We ran r2SCAN on Zn_Ni substitutional defect in amorphous Ni₆₀Nb₄₀ (site-averaged) (remark: not checked against measurements; a learned potential made the glass; only 2 sites gave a value; sites were chosen for an easy hop of the host's atom) and found that its binding energy of the solute–V_Ni pair at neighbouring sites (positive = bound) is 0.09 eV and its vacancy-mediated migration barrier into an adjacent Ni vacancy is 0.12 eV. We ran PBEsol on r2SCAN geometries on Re_Ni substitutional defect in amorphous Ni₅₅W₄₅ (site-averaged) (remark: not checked against measurements; a learned potential made the glass; only 2 sites gave a value; sites were chosen for an easy hop of the host's atom) and found that its binding energy of the solute–V_Ni pair at neighbouring sites (positive = bound) is -0.03 eV.